{"compound": "isolated Co adatom on one Nb layer pseudomorphic with Ta(110)", "method": "r2SCAN+rVV10", "remark": "functionals disagree on its spin; the added element's arrangement is assumed", "distance to the nearest Nb atom (at the easiest hop's saddle) [Å]": 2.43, "height above the clean surface's outermost atom (at the easiest hop's saddle) [Å]": 1.88, "Bader charge (at the easiest hop's saddle) [e]": -0.46, "magnitude of its Hirshfeld spin moment (at the easiest hop's saddle) [μB]": 1.88}
{"compound": "isolated Ru adatom on one Nb layer pseudomorphic with W(110)", "method": "r2SCAN+rVV10", "remark": "the added element's arrangement is assumed", "distance to the nearest Nb atom (at the easiest hop's saddle) [Å]": 2.36, "height above the clean surface's outermost atom (at the easiest hop's saddle) [Å]": 1.85, "Bader charge (at the easiest hop's saddle) [e]": -0.88, "magnitude of its Hirshfeld spin moment (at the easiest hop's saddle) [μB]": 0.00}